DFT results

Task: estimate the PBEsol ΔSCF on r2SCAN geometries result for the complex formed by a Mo-for-W substitution and a missing Se atom in 2H-WSe2 (2H polytype, at the measured lattice, charge 0, atom: Se with 1 Mo at 2.49 Å and 2 W at 2.49 Å, 2.5 Å from the defect) (remark: such values missed their lab check, which had only other elements).
Answer: Se 3d BE shift vs. pristine crystal -0.12 eV